Computed values

Within r²SCAN, the 42 In atoms in amorphous In-Ga-Zn-O (In:Ga:Zn = 3:1:1) (undefected host, quenched structure no. 8) (remark: not checked against measurements; a learned potential made the glass) is found to have a width (standard deviation) of the distribution of initial-state 1s shifts over indium atoms of 0.25 eV, a lowest In 1s core-electron binding energy (CEBE) shift from the site average in the initial-state picture of -0.63 eV and a max. initial-state In 1s BE shift (vs. the mean of these In atoms) of 0.68 eV.